DFT results

When the surface reaction SiH2I2_ad → SiHI2_ad + H_ad on Si-terminated WSi2(112) (tetragonal phase) in the presence of 5.6 coadsorbed I per nm² (A = 1.24 nm²) is calculated with rev-vdW-DF2 (remark: this method missed its lab check on clean surfaces' barriers; the layer has a lower arrangement that the search missed; the barrier may be too high, as the path starts above the reactants' lowest state; the surface itself rearranges; the layer rearranges into a higher form than its reference, and a lower one may exist; may include a further rebuilding of the surface; a lower path, on which other bonds change too, may exist), the E_TS relative to the gas-phase reactant is 1.82 eV. When adsorbed H2O → adsorbed OH + adsorbed H on Rh(111) bearing 2.5 Me-amd ligands per nm² (1.57 nm² cell, Me-amd: N,N'-dimethylacetamidinate) is calculated with RPBE//rev-vdW-DF2 (remark: any barrier to entering the layer is left out), the E_TS relative to the gas-phase reactant is 1.09 eV. We ran r2SCAN+rVV10//rev-vdW-DF2 on the reaction Ni(CH2CHCH2)(Cp)* → Ni(cyclo[CCHCHCHCH])(CH2CHCH2)* + H* on Ni-terminated δ-Ni2Si(100) (axes b < a < c) precovered with 2.9 N(CH3)2 per nm² (A = 1.05 nm²) (remark: the same calculation in rev-vdW-DF2 missed its lab check on clean surfaces' barriers; the layer rearranges into a higher form than its reference, and a lower one may exist) and found that its E_TS relative to the gas-phase reactant is -0.72 eV. When the reaction Al(CH3)2Cl* → Al(CH3)2* + Cl* on Al-terminated Al3Ta(110) precovered with 3.6 N(CH3)2 per nm² (1.4 nm² cell) is calculated with RPBE//rev-vdW-DF2 (remark: the layer rearranges into a higher form than its reference, and a lower one may exist), the E_TS relative to the gas-phase reactant is 1.56 eV. When the reaction H2O* → OH* + H* on Mo(110) precovered with 5.3 Cl per nm² (1.12 nm² cell) is calculated with optB88-vdW//rev-vdW-DF2 (remark: the same calculation in rev-vdW-DF2 missed its lab check on clean surfaces' barriers; any barrier to entering the layer is left out), the E_TS relative to the gas-phase reactant is 0.17 eV. When the reaction Ti(CH3CH(CH3)O)4* → Ti(CH3CH(CH3)O)3(CH3C(CH3)O)* + H* on Si-terminated C54-TiSi2(111) precovered with 4.4 I per nm² (A = 1.82 nm²) is calculated with RPBE//rev-vdW-DF2, the E_TS relative to the gas-phase reactant is 2.74 eV. When (CH3)2NNH2* → CH3N(CH2)NH2* + H* on Ru(0001) precovered with 1.3 dmbd nm⁻² (1.59 nm² cell, dmbd: 2,3-dimethylbutadiene) is calculated with rev-vdW-DF2 (remark: this method missed its lab check on clean surfaces' barriers; any barrier to entering the layer is left out), the E_TS relative to the gas-phase reactant is -0.85 eV. We ran optB88-vdW//rev-vdW-DF2 on the reaction I2* → 2 I* on Si-terminated MnP-type RhSi(011) (axes b < a < c) precovered with 17.7 F per nm² (A = 1.58 nm²) (remark: the same calculation in rev-vdW-DF2 missed its lab check on clean surfaces' barriers; the surface itself rearranges; the layer rearranges into a lower form than its reference; may include a further rebuilding of the surface; only an estimate, as no saddle converged) and found that its E_TS relative to the gas-phase reactant is 2.95 eV. When the reaction AlH(CH3)2* → Al(CH3)2* + H* on Al-terminated Al3Ti(110) precovered with 10.0 Cl per nm² (1.4 nm² cell) is calculated with r2SCAN+rVV10//rev-vdW-DF2 (remark: the same calculation in rev-vdW-DF2 missed its lab check on clean surfaces' barriers; the layer has a lower arrangement that the search missed; the barrier may be far too high, as the path may not begin at the reactant's lowest pose; the saddle has no imaginary mode on a rigid slab; the surface itself rearranges; may include a further rebuilding of the surface; any barrier to entering the layer is left out), the E_TS relative to the gas-phase reactant is -0.84 eV. We ran rev-vdW-DF2 on the reaction RuO4* → RuO3* + O* on Al-terminated RuAl(100) precovered with 16.7 H per nm² (1.07 nm² cell) (remark: this method missed its lab check on clean surfaces' barriers; the saddle has no imaginary mode on a rigid slab; the surface itself rearranges; the layer rearranges into a higher form than its reference, and a lower one may exist) and found that its E_TS relative to the gas-phase reactant is -6.40 eV and its change in apparent activation energy relative to the clean surface, both measured from the gas phase is 0.73 eV. When the reaction Ir(acac)3* → Ir(CH3C(O)CC(CH3)O)(acac)2* + H* on Ir(211) precovered with 5.5 NH per nm² (1.82 nm² cell, acac: acetylacetonate) is calculated with optB88-vdW//rev-vdW-DF2 (remark: the same calculation in rev-vdW-DF2 missed its lab check on clean surfaces' barriers; the layer rearranges into a higher form than its reference, and a lower one may exist; the search may have missed a lower arrangement of the layer; any barrier to entering the layer is left out), the E_TS relative to the gas-phase reactant is -0.48 eV. When SiH3CH3* → CH3* + SiH3* on Si-terminated TaSi2(10-12) with 7.9 CH3O nm⁻² preadsorbed (A = 1.53 nm²) is calculated with optB88-vdW//rev-vdW-DF2 (remark: the same calculation in rev-vdW-DF2 missed its lab check on clean surfaces' barriers; the layer has a lower arrangement that the search missed; the barrier may be too high, as the path starts above the reactants' lowest state; the surface itself rearranges; counts from the reactant's rearranged layer; the top may be too high, as its layer is in a higher form than the reactant's; the search may have missed a lower arrangement of the layer; may include a further rebuilding of the surface), the E_TS relative to the gas-phase reactant is 3.39 eV. When the reaction Mo(C6H6)2* → Mo(cyclo[CCHCHCHCHCH])(C6H6)* + H* on Si-terminated tetragonal MoSi2(112) precovered with 4.8 H per nm² (A = 1.65 nm²) is calculated with optB88-vdW//rev-vdW-DF2 (remark: the same calculation in rev-vdW-DF2 missed its lab check on clean surfaces' barriers; the surface itself rearranges; any barrier to entering the layer is left out), the E_TS relative to the gas-phase reactant is 0.04 eV. We ran optB88-vdW//rev-vdW-DF2 on transfer of a N(CH3)2 ligand from adsorbed Al(N(CH3)2)2(Cp) to the Al-terminated Ni2Al3(10-11) surface, leaving Al(N(CH3)2)(Cp)* (remark: the same calculation in rev-vdW-DF2 missed its lab check) and found that its E_TS relative to the gas-phase reactant is -2.46 eV. We ran r2SCAN+rVV10//rev-vdW-DF2 on the reaction Ti(N(CH3)2)2Cl2* → Ti(N(CH3)2)2Cl* + Cl* on Al-terminated γ-TiAl(110) precovered with 7.3 CH3 per nm² (A = 1.37 nm²) (remark: the same calculation in rev-vdW-DF2 missed its lab check on clean surfaces' barriers; the barrier may be far too high, as the path may not begin at the reactant's lowest pose; the surface itself rearranges; counts from the reactant's rearranged layer; any barrier to entering the layer is left out; the slab's lower magnetic state isn't used) and found that its E_TS relative to the gas-phase reactant is -0.02 eV. When the reaction RuCl2(CO)3* → RuCl2(CO)2* + CO* on Ru/Si-terminated CsCl-type RuSi(110) precovered with 16.5 Ru per nm² (A = 0.97 nm²) is calculated with r2SCAN+rVV10//rev-vdW-DF2 (remark: the same calculation in rev-vdW-DF2 missed its lab check on clean surfaces' barriers; the surface itself rearranges; the program warned about an electronic state), the E_TS relative to the gas-phase reactant is -6.46 eV and the change in apparent activation energy relative to the clean surface, both measured from the gas phase is -3.57 eV.